{"formula": "anatase TiO2 supercell of 16 formula units with 1 Al and 1 V substituting for Ti", "case": "stress-free Pm cell, most stable ordering found, in the frame of the ideal anatase cell with a ≤ b", "xc": "PBEsol", "remark": "the same calculation in r2SCAN+rVV10 missed its lab check; the cell is polar, so this may be a frozen ferroelectric's response", "frequency of the a-polarised soft phonon [cm⁻¹]": 62, "soft-mode frequency ω_s in the b direction [cm⁻¹]": 197, "frequency of the soft mode polarized along c [cm⁻¹]": 313, "Δε_soft/ε_ion along a": 0.18, "soft-mode fraction of the ionic dielectric tensor component ε_ion,bb": 0.26, "c-axis soft-mode contribution normalized to the c-axis ionic dielectric constant": 0.18}